Simulation summary

- Pt-Zn compound Pt$_{5}$Zn (space group P4/mmm): GGA-PBEsol cell volume per atom 14.7 Å^3/atom
- Ca5Bi2O2 (space group P4/mmm): HSE theoretical bandgap energy 1.36 eV